1. magnesium palladium titanium oxide (Mg<sub>2</sub>Pd<sub>3</sub>Ti<sub>2</sub>O<sub>12</sub>) (No. 2): r²SCAN+U, quasi-harmonic to first order orientation-averaged CLTE at 300 K calculated with r²SCAN+U 7.9 ppm/°C, r2SCAN+U mean CLTE, 300 K to 1000 K 9.7 ppm/°C, mean Grüneisen coefficient at 300 K using Hubbard-corrected r2SCAN 0.85, product of volumetric thermal expansion coefficient and isothermal bulk modulus at 300 K (r2SCAN+U) 2.29 MPa/K, thermal expansion coefficient along the a axis at 300 K (r2SCAN+U) 4.8 ppm/°C, α<sub>b</sub> at 300 K from r2SCAN+U 4.4 ppm/°C